Calculated properties

According to DFT (r2SCAN), Cr at the coincidence-site interface formed by Ru(0001) and 3C-SiC(111) with Si termination (solute coverage 1 atom per 0.76 nm², 4:3 coincidence cell, 30° rotation, SiC strained 1.4% and 1.4%) (remark: not checked against measurements; an idealized interface, with no sites tried inside the SiC) has a segregation energy from a substitutional site in bulk Ru (negative if bound) (most stable site) of -0.38 eV.
According to DFT (r2SCAN), interfacial Mg at coincident Ru(0001)/w-AlN(0001̄) (N-terminated) (most open Ru site substituted (one solute per 0.76 nm²), 4:3 commensurate cells, misorientation 30°, AlN strains 0.5% and 0.5%) (remark: not checked against measurements; an idealized interface, with no sites tried inside the AlN) has a segregation energy from a substitutional site in bulk Ru (negative if bound) of -1.82 eV.
According to DFT (r2SCAN), Ag-doped Σ13 (314̄0)[0001] symmetric tilt grain boundary in hcp Ru (replacing Ru at the most open boundary site, coverage of one solute atom per 0.83 nm²) (remark: this method missed its lab check) has a segregation energy from a substitutional site in bulk Ru (negative if bound) of -1.22 eV.